compound; case; functional; remark; harmonic normal-mode frequency [cm^-1]; harmonic wavenumber with deuterium substituted for hydrogen [cm^-1]
α-cristobalite SiO2(101) with 4.9 single silanols per nm²; band of the O-H stretch of weakly hydrogen-bonded OH bonded to Si (one mode per cell) at the reacting site after the step O-SiMe3* + AlMe2(OiPr) → O-AlMe(OiPr)* + SiMe4 (earlier: SiMe3(NMe2) binds at O-H and loses NMe2 as HNMe2), 1.6 nm² cell; r²SCAN+rVV10; "such values missed their lab check in r2SCAN+rVV10; the product may have lower forms"; 3648; 2658